DFT results

* zinc-blende AlP, vanadium-for-Al substitution, 1 out of 27: HSE06 (remark: doubtful: it includes the strain energy of another functional's geometry) ΔE_sub 0.7 eV
* rhombohedral NaLiSn₂Br₆ (space group R3), Al-for-Sn substitution (site 1 of 2), 1 out of 6: RS-DDH calculated maximum gap around the Fermi energy 2.665 eV, calculated E_LUMO − E_HOMO 2.665 eV, total spin moment per cell 1 μB, max. atomic spin moment m_s 0.293 μB
* Y2ScN3 (space group Cmc21), neutral Y vacancy, 36-atom cell, from the pure elements: mBEEF (remark: doubtful: it includes the strain energy of another functional's geometry) defect formation enthalpy ΔH_f 9.4 eV
* tetragonal MgPt₂Ni (space group P4/mmm), neutral Ni vacancy, 32-atom supercell, referenced to the pure elements: PET-OMat-S (machine-learned potential) defect formation enthalpy ΔH_f 0.9 eV
* tetragonal CoSn₂ (space group I4/mcm), Au-for-Co substitution, 1 out of 8: r²SCAN ΔE_sub 0.2 eV
* MgRh2In (space group Fm-3m): r²SCAN average volume per atom 16 Å³ per atom
* tetragonal Au₅In (space group P4/mmm), Ga-for-In substitution, 1 out of 4: r²SCAN ΔE_sub 0.3 eV
* monoclinic LiBa₂AlS₄ (space group P2₁/m), P-for-S substitution (site 1 of 3), 1 out of 16: r²SCAN+D3(BJ)-ATM total spin moment per cell 1 μB, max. atomic spin moment m_s 0.437 μB